crystal	space group	method	theoretical VBM–CBM gap [eV]
U3Ni5Al19	Cmcm	r2SCAN meta-GGA	0.00
Mg2PSe	R3m	HSE06 hybrid DFT	1.13
MoPO4	Cmcm, orthorhombic	r²SCAN+U	3.81
CrO(PO4)	Cc, monoclinic	HSE06 hybrid DFT	3.23